DFT results

* orthorhombic red copper oxide (Cmcm), (100)-oriented surface, 11.0 Å slab: r2SCAN+rVV10 electron affinity 4.4 eV; vs observed: Cu2O (cuprite, Pn-3m): electron affinity = 3.1 eV (300 K, approximate)
* trirutile nickel tantalate, (100)-oriented surface, 4.7 Å slab: HSE06 electron affinity 4.4 eV
* GaAl4P2As3 (R3m), (11-20) surface, 7.9 Å film: r²SCAN electron affinity 4.1 eV
* RbAg2Cl3, (010) film, about 8 Å thick (on the ordered crystal's own axes), with Au for the outermost Ag: r²SCAN electron affinity 4.0 eV
* monoclinic MnAuO3 (P21/m), (100)-oriented surface, 4.4 Å slab: PBEsol (remark: not the ground state) electron affinity 5.5 eV
* orthorhombic RbLiO (Pnma), (010)-oriented surface, 8.7 Å slab: HSE06 electron affinity 0.9 eV
* monoclinic RbKSb2S4 (C2), (100)-oriented surface, 19.0 Å slab: HSE06 electron affinity 2.8 eV
* orthorhombic Mn2ZrWO8 (Cmmm), (010)-oriented surface, 3.5 Å slab: PBEsol+SOC (remark: not the ground state) electron affinity 5.9 eV